First-principles data

removal of one fluorine atom from an isolated CHF2CH2 molecule to leave C2H3F, parent molecule: 2,2-difluoroethyl radical by r2SCAN-D4//ωB97X-D3(BJ) (remark: not checked against measurements) => 0 K bond dissociation energy 2.51 eV